When one Cr atom on free-standing monolayer 1H-MoS2 with one S vacancy in the upper face is calculated with rev-vdW-DF2 on r2SCAN+rVV10 geometries (remark: not checked against measurements; assumes that the spin changes freely), the penetration barrier from above, relative to the landing site is 2.93 eV and the penetration barrier from below, relative to the landing site is 1.83 eV. We ran HSE06-D3(BJ) on r2SCAN+rVV10 geometries on a free-standing 1H-WS2 monolayer with one top-face S monovacancy and a single H atom on the sheet (remark: r2SCAN+rVV10 missed the one such barrier measured; partly strain, at r2SCAN+rVV10's lattice constant) and found that its barrier to pass through the sheet from where it lands (from above) is 2.38 eV, its barrier to pass through the sheet from where it lands (from below) is 0.83 eV, its energy of the penetration transition state with respect to the isolated atom is -0.19 eV and its energy relative to ½ H2 (at the transition state for passing through) is 2.07 eV. When one Y atom on suspended single-layer 1H-MoS2 with one O substituting for S on the upper side is calculated with RPBE on r2SCAN+rVV10 geometries (remark: not checked against measurements), the penetration barrier from above, relative to the landing site is 5.12 eV and the penetration barrier from below, relative to the landing site is 4.02 eV. We ran rev-vdW-DF2 on r2SCAN+rVV10 geometries on single K adatom on a free-standing pristine 1T-PtSe2 monolayer (remark: not checked against measurements; may not be converged) and found that its through-plane migration barrier across the sheet from the landing site is 4.42 eV.